Computed values

OH-terminated α-cristobalite SiO2(101) with 4.9 single Si-OH groups per nm², band of the rock of CH2 bonded to two C (mixed with the skeletal bend at Ir bonded to four C and two O; Ir-C stretch of CH bonded to two C and Ir; the 5th highest in wavenumber of 5 such; one mode per cell) at the reacting site after the step O-H* + Ir(EtCp)(cod) → O-Ir(cod)* + EtCpH (cod = 1,5-cyclooctadiene), 1.6 nm² cell; r²SCAN+rVV10 (remark: not checked against measurements; the product may have lower forms; less sure, as it couples to atoms that were held); IIR per cell (E ⊥ surface) 0.2 km/mol